hybrid DFT (HSE06) gives Sn$_{\mathrm{Zn}}$ in ZnTe (charge state 0, optimized geometry with off-center Sn, similar to an interstitial-vacancy complex) a minimum principal value of the onsite force-constant tensor Φ$_{ii}$ of the tin atom of 3.2 eV/Å², an on-site force constant of Sn along the intermediate principal axis of 7.0 eV/Å² and an on-site IFC of Sn (stiffest axis) of 7.0 eV/Å².

r2SCAN+rVV10 gives polar orthorhombic HfO$_{2}$ (space group Pca2_1) with 3.12% of the cations replaced by Al and 3.12% by P (zero stress, single Hf$_{30}$AlPO$_{64}$ SQS, single domain, axis 1 ∥ long axis, axis 3 ∥ P (fluorite reference)) (remark: a more distorted form of the stress-free polar phase is lower) an electronic (clamped-ion) part of the piezoelectric coefficient e33 of 0.55 C/m², an internal-strain contribution to the piezoelectric constant e33 of -1.99 C/m² and an unrelaxed-ion elastic constant C33 of 455 GPa.

DFT (r2SCAN) gives a Zn atom (bonded to 4 O; 3.83 Å from the defect) at an O vacancy holding one H (charge +1; as H on metal; the missing O was bonded to 3 Ga; nearest metals Ga at 1.8 Å, Ga at 1.9 Å, Ga at 2.5 Å, Zn at 3.4 Å and Zn at 3.6 Å) in a-GaZnO (Ga:Zn = 1:2) (remark: such values missed their lab check; a learned potential made the glass; includes a lasting rearrangement of the glass) a C_Q (e²qQ/h) of ⁶⁷Zn of 27.7 MHz and a quadrupolar asymmetry parameter η$_{Q}$ of 0.81.

DFT (r2SCAN) predicts that Rh$_{\mathrm{Ti}}$ in rutile TiO$_{2}$ in P4$_{2}$/mnm (N↑ − N↓ equivalent to 3 μB at q = +2 and 2 μB at q = +1) (remark: depends on the cell's size; the host itself traps this carrier about as well; this method missed its lab check) has a (+2/+1) defect level above the top of the valence band of 0.01 eV and a (+2/+1) defect level below the bottom of the conduction band of 2.20 eV.

DFT (r2SCAN) gives vacancy-assisted Zn migration in MoP in P-6m2 (Mo-site substitutional–vacancy pair, vacancy also on the Mo site) (remark: a structure wasn't relaxed in its final electronic state) a Bader charge of Zn in the lowest-energy configuration of 0.72 e, a magnetic moment of the zinc atom in the minimum-energy configuration of 0 Bohr magnetons, a relaxation volume in the lowest-energy state of 1.2 Å^3, a minimum Zn-P distance in the ground state of 2.48 Å and a minimum Zn-Mo distance in the ground state of 3.07 Å.

RPBE on rescaled r2SCAN geometries predicts that B trapped at a vacancy of Si in Ni$_{2}$Si in Pnma (B coordinated by 9 Ni, vacancy formation energy included, referenced to α-rhombohedral B and elemental Si) (remark: not checked against measurements) has an energy of solution ΔE$_{sol}$ (ZPE not included) of 1.24 eV.

r2SCAN on r2SCAN+rVV10 geometries predicts that a Pca2_1 Hf$_{0.5}$Zr$_{0.5}$O$_{2}$ (101) slab in vacuum (8 cation layers) (polar c axis, alternating Hf and Zr planes, 3 O adsorbed as peroxide on each surface per 37 Å² cell) (remark: not checked against measurements) has a bulk energy difference ΔE, parent phase minus monoclinic (P21/c) phase of 54.6 meV per cation and a vacuum-level shift on going from the negatively to the positively polarised face of -1.91 eV.

r2SCAN+rVV10 predicts that the band of the O-H stretch of weakly hydrogen-bonded OH bonded to Si and Zn (one mode per cell) at the reacting site after the step Zn-O-H* + Hf(NMe2)4 → Zn-O-Hf(NMe2)3* + HNMe2 (earlier: ZnMe2 binds at O-H and loses Me as CH4, then H2O replaces the grafted group's Me with OH, releasing CH4) on α-cristobalite SiO$_{2}$(101) with a single-silanol density of 4.9 nm⁻² (lateral cell size 1.6 nm²) (remark: not checked against measurements; the product may have lower forms) has a per-cell infrared absorption intensity for light polarized normal to the surface of 2.0 km/mol.

harmonic transition-state theory on r2SCAN+rVV10//rev-vdW-DF2 gives the reaction Ru(Me-amd)2(CO)2* → Ru(Me-amd)(CO)2* + Me-amd* on Ru(10-15) precovered with 23.6 B per nm² (1.69 nm² cell, Me-amd: N,N'-dimethylacetamidinate) (remark: the same calculation in rev-vdW-DF2 missed its lab check on clean surfaces' barriers; the search may have missed a lower arrangement of the layer; the barrier may be too low, as DFT didn't follow the whole path) a 200 °C forward rate constant, log10(k/s⁻¹) of -1.5, a 300 °C forward rate constant, log10(k/s⁻¹) of 1.1, a 400 °C forward rate constant, log10(k/s⁻¹) of 2.8, a log10 k$_{b}$ (s⁻¹ per site, unit coverages) at 300 °C of -34.6 and a log10 of the reactive sticking probability at 300 °C of 0.0.

DFT (r2SCAN) predicts that Pd$_{\mathrm{i}}$ migration in W in Pm-3n has a Bader charge of Pd in the lowest-energy configuration of -1.11 e, a magnetic moment of the palladium atom in the minimum-energy configuration of 0 Bohr magnetons, a relaxation volume in the lowest-energy state of 22.0 Å^3 and a minimum Pd-W distance in the ground state of 2.33 Å.

r2SCAN-D4//ωB97X-D3(BJ) gives the gas-phase DI channel e⁻ + LaCl$_{2}$(NiPr$_{2}$) → 2e⁻ + LaCl(NiPr$_{2}$)⁺ + Cl (remark: not checked against measurements) a thermochemical reaction threshold ΔE(0 K) of 10.18 eV.

PBEsol with a finer k-mesh on r2SCAN+rVV10 geometries predicts that the short-circuited TiN(111)/Pca2_1-HfO$_{2}$(001)/TiN(111) heterostructure with each electrode terminated by its Ti plane (8 cation planes thick, rock-salt TiN strained to fit the film, abrupt single-domain model, polarization counted from cubic fluorite, with 1/2 O removed and 1/2 N added for each outermost cation at its top interface, polarized toward the top interface) (remark: not checked against measurements; includes any change in the interface's reconstruction) has an energy change from the stoichiometric interface (relative to O2 and N2 at 0 K, uncorrected) of 1.63 eV per O replaced.

hybrid DFT (HSE06) gives the H-decorated V_O near the interface between SiO$_{2}$ and the polar GaN surfaces (amorphous SiO$_{2}$ on GaN(0001) (Ga face), interface no. 1, 2.5 Å from the interface into the SiO$_{2}$) (remark: one site in one model; the passivant doesn't stay bonded at the defect; the defect moves or rebonds away from this site) a spin-only total magnetic moment of the supercell, charge state +3 of 0.00 Bohr magnetons, a distance from the H atom to its nearest bonded neighbor, O, in the +3 charge state of 0.978 Å and an IAO charge of the H atom, charge state +3 of 0.42 e.

hybrid DFT (HSE06) gives near-interface H interstitial in Si$_{3}$N$_{4}$/Si(111) (distance to interface 2 = 1.3 Å, in a-Si$_{3}$N$_{4}$, CN(N) = 1 at q = +1, CN(N) = 1 at q = -1) (remark: one site in one model; its rebonding leaves an atom further out short of a bond; the H stays a proton, with its electrons on the stack's own atoms; not converged with the cell's size; this method missed its lab check) a defect level (0/-1) above E$_{V}$ of silicon of 0.97 eV, a distance of the (0/-1) trap level below E$_{C}$ of Si of 0.16 eV, an ε(0/-1) − E$_{VBM}$, a-Si$_{3}$N$_{4}$ of 2.29 eV and a separation between the amorphous Si$_{3}$N$_{4}$ conduction-band edge and the 0/-1 trap level, E$_{C}$ − E$_{t}$ of 2.16 eV.

hybrid DFT (HSE06) predicts that the (La$_{\mathrm{Hf}}$–Zr$_{\mathrm{Hf}}$) defect complex in monoclinic HfO$_{2}$ (charge +2, spin 3/2, about C1 symmetry, nucleus: O with 1 Zr at 2.10 Å, 2 Hf at 2.10 to 2.24 Å and 1 O at 2.31 Å, 8.02 Å from the atom with the most spin) has a p-projected spin magnetization within the atom's PAW sphere of 0.363 electrons.

rev-vdW-DF2 predicts that the band of the antisymmetric deformation of CH3 bonded to two Mo and Pt (the lower in wavenumber of 2 such; one mode per cell) at the reacting site after the step Pt(MeCp)Me3 → Pt(MeCp)Me2* + Me* on pristine Mo(110) slab (lateral cell size 1.1 nm²) (remark: such values missed their lab check in r2SCAN+rVV10; other bonds also changed, which the equation doesn't show; the product may have lower forms) has a harmonic vibrational frequency of 1317 cm⁻¹.

HSE06-D3(BJ)//r2SCAN+rVV10 predicts that the ligand transfer F* + Zn(CH3)2 → CH3* + ZnF(CH3), which hands CH3 to a top Zr atom (originally bonded to 6 F) on β-ZrF$_{4}$(100) surface (lateral cell area of 1.54 nm²) (remark: not checked against measurements) has an E$_{ads}$ before reaction (negative = bound) of -0.54 eV, an E$_{rxn}$, isolated reactants to isolated products of 1.19 eV, an energy of the adsorbed products relative to the separated reactants, before desorption of -0.66 eV and an energy change on desorption of the gaseous product of 1.84 eV.

HISS gives oxygen on the arsenic site near the Al$_{2}$O$_{3}$/In$_{0.5}$Ga$_{0.5}$As(001) interface (As-terminated In$_{0.5}$Ga$_{0.5}$As) (interface 1, upper (001) surface of In$_{0.5}$Ga$_{0.5}$As, As-terminated, adjoining Al$_{2}$O$_{3}$: site 7.3 Å within In$_{0.5}$Ga$_{0.5}$As, bonded to 2 Ga + 2 In) (remark: one site in one model; one charge is only metastable; the same calculation in HSE06 missed its lab check) a trap energy E$_{T}$ − E$_{V}$ for the +1/0 transition, with respect to the In$_{0.5}$Ga$_{0.5}$As valence band of 1.06 eV.

DFT (r2SCAN) predicts that the Mo adatom on Si-terminated C11b MoSi2(112) (top atoms shifted to the lowest form found in the cut's own cell) (remark: not checked against measurements; a lower path may exist; may depend on the cell's size; uses lower magnetic states in which it wasn't relaxed; this form of the face wouldn't be stable in equilibrium) has a Vineyard attempt frequency across [11-1] of 61 THz and an imaginary frequency at the top of the migration barrier across [11-1], given as a positive number of 3.0 THz.

RPBE on rescaled r2SCAN geometries gives Cl trapped at a vacancy in V in Im-3m (Cl coordination: 10 V, incl. E$_{f}$(vacancy), Cl source: Cl$_{2}$ gas) (remark: not checked against measurements; run without spin, though r2SCAN would give the crystal moments) an energy of solution ΔE$_{sol}$ (ZPE not included) of 1.50 eV and a solution energy with zero-point vibrational energy (ZPVE) evaluated at the r2SCAN level of 1.52 eV.

hybrid DFT (HSE06) gives the (Al$_{\mathrm{B}}$–Al$_{\mathrm{B}}$) defect complex in h-BN in P6$_{3}$/mmc (at the measured lattice, charge +1, spin 1/2, about C2 symmetry, nucleus: B with 3 N at 1.43 to 1.47 Å, 3.89 Å from the atom with the most spin, mean of 2 alike) (remark: in a test radical the isotropic part was over 25% off the all-electron value) a principal ¹¹B hyperfine coupling constant of smallest magnitude of 0.42 MHz, a boron-11 HFC principal value (second largest in magnitude) of 0.89 MHz, a ¹¹B hyperfine tensor eigenvalue of largest magnitude of 4.92 MHz and a core contribution to A$_{iso}$(¹¹B) of -0.38 MHz.

DFT (r2SCAN) gives an O vacancy with 2 H atoms added near the interface between SiO$_{2}$ and the polar faces of Al$_{0.25}$Ga$_{0.75}$N (1.0 Å inside a-SiO$_{2}$, from interface 1, the metal face (0001) of Al$_{0.25}$Ga$_{0.75}$N against SiO$_{2}$) (remark: one site in one model; includes a wider rearrangement of the stack; not checked against measurements) a passivation energy referenced to molecular H$_{2}$ (negative = exothermic, E$_{F}$ at mid-gap of Al$_{0.25}$Ga$_{0.75}$N) of -1.06 eV.

optB88-vdW//rev-vdW-DF2 predicts that the reaction Rh(EtCp)(CO)2* + H* → Rh(CO)2* + EtCpH* on Rh(111) precovered with 10.2 H per nm² (1.57 nm² cell, EtCpH: 1-ethylcyclopentadiene) (remark: the same calculation in rev-vdW-DF2 missed its lab check on clean surfaces' barriers; the barrier may be too high, as the path starts above the reactants' lowest state; the clean surface's value is doubtful; the clean surface's cell may differ in width) has a difference in gas-referenced transition-state energy between the covered and clean surfaces (covered − clean) of 1.08 eV.

harmonic transition-state theory on optB88-vdW//rev-vdW-DF2 predicts that *CH$_{3}$CH$_{2}$I → *CH$_{2}$CH$_{2}$I + *H on Ir(111) predosed with fluorine to 11.6 atoms nm⁻² (simulation cell of 1.03 nm² in the surface plane) (remark: the same calculation in rev-vdW-DF2 missed its lab check on clean surfaces' barriers; any barrier to entering the layer is left out) has a common logarithm of the reaction probability per surface collision from the gas phase at 300 °C, layer blocking not included of 0.0.

DFT (r2SCAN) predicts that Cl on C's site at the C core of the Frank partial of vacancy type in SiC in P6$_{3}$mc (4H, 1/4[0001] Burgers vector, ⟨11-20⟩ line, (0001) fault, lowest core configuration found, one defect per 12.3 Å of dislocation line) (remark: not checked against measurements) has a charge transition level ε(+1/0) at the dislocation core, relative to the bulk VBM of 0.74 eV, a charge transition level ε(+3/+2) in the bulk, relative to the VBM of 1.36 eV, a charge transition level ε(+2/+1) in the bulk, relative to the VBM of 1.81 eV, a charge transition level ε(+1/0) in the bulk, relative to the VBM of 2.05 eV and a charge transition level ε(0/-1) in the bulk, relative to the VBM of 2.45 eV.

ωB97M-V//ωB97X-D3(BJ) predicts that the gas-phase dissociative electron attachment e⁻ + Y(NH2)(OiPr)2 → Y(NH2)(OiPr) + OiPr⁻ (remark: not checked against measurements) has a thermochemical reaction threshold ΔE(0 K) of 3.22 eV.

ωB97M-V/SMD//B3LYP-D4 gives H$_{3}$PO$_{4}$ attack on a SiF$_{3}$-NHCH$_{3}$ cluster representing SiCN with Si–N bond rupture in aqueous medium (3 additional explicit H₂O, etchant at 1 mol L⁻¹, associative reaction path) (remark: this method missed its lab check; ωB97M-V's Si-N barriers are far below those from measured etch rates) a maximum Gibbs energy rise from the reactants or any minimum to a later transition state at 25 °C of 64.4 kJ mol⁻¹ and a decadic logarithm of the Eyring–Polanyi rate per bond in s⁻¹ at 25 °C with etchant at 1 mol dm⁻³ of 1.5.

r2SCAN+rVV10 predicts that the reaction Se-Se + HCl → Se-Cl + H-Se of one molecule with one Se-Se bond in As$_{2}$Se$_{3}$ with an amorphous structure (at one 2.36 Å bond picked for a low transition state, with the attacked Se bonded to 1 Se and 1 As, and the leaving Se to 1 Se and 1 As at an angle of 99° to the bond, in the product) (remark: a learned potential made the glass) has an interatomic distance between the attacked and leaving selenium atoms of 3.19 Å, a distance between the attacked Se and the Cl of the molecule of 2.23 Å, a Cl(molecule)–H(transferred) distance of 2.56 Å and an internuclear distance r from the migrating H to the leaving-group Se of 1.47 Å.

TASK on r2SCAN+rVV10 geometries predicts that the short-circuited TiN(111)/Pca2_1-Hf$_{0.5}$Zr$_{0.5}$O$_{2}$(001)/TiN(111) heterostructure with each electrode terminated by its Ti plane (8 cation planes thick, ordered alloy, rock-salt TiN strained to fit the film, single domain, polarization counted from cubic fluorite, with Si in place of all the outermost cations at its top interface, polarized toward the top interface) (remark: the same calculation in HSE06 missed its lab check; an interface reacted) has a φ$_{Bn}$ at the interface where P points from the electrode into the film of 1.06 eV, an electron barrier height for polarization directed toward the interface of 0.55 eV, a Φ$_{p}$ (P pointing away from the interface) of 4.26 eV and a Φ$_{p}$ (P pointing toward the interface) of 4.76 eV.

G0W0@ωB97X-D3(BJ)//ωB97X-D3(BJ) predicts that gaseous Mo(O)MeCl (name: chloro(methyl)oxomolybdenum) (remark: not checked against measurements) has a binding energy of occupied level 7, counted from the highest, with levels of like energy grouped of 12.3 eV, a binding energy of occupied level 8, counted from the highest, with levels of like energy grouped of 12.9 eV, a binding energy of occupied level 9, counted from the highest, with levels of like energy grouped of 13.7 eV, a binding energy of occupied level 10, counted from the highest, with levels of like energy grouped of 14.3 eV, a binding energy of occupied level 11, counted from the highest, with levels of like energy grouped of 14.3 eV and a binding energy of occupied level 12, counted from the highest, with levels of like energy grouped of 14.6 eV.

r2SCAN+rVV10 predicts that a free-standing 1H-WSe$_{2}$ monolayer with one top-face Se monovacancy and a single C atom on the sheet (where it lands from above) has a max. harmonic vib. freq. of the guest (frozen host) of 638 cm⁻¹, a 2nd highest guest harmonic frequency in the rigid-sheet approximation of 633 cm⁻¹ and a 3rd highest guest harmonic frequency in the rigid-membrane approximation of 579 cm⁻¹.

DFT (r2SCAN) predicts that Fe$_{\mathrm{Zr}}$ in monoclinic ZrO$_{2}$ in P2$_{1}$/c (q = -1, 5 unpaired spins) has a distance of the iron atom from its nominal lattice position of 0.12 Å.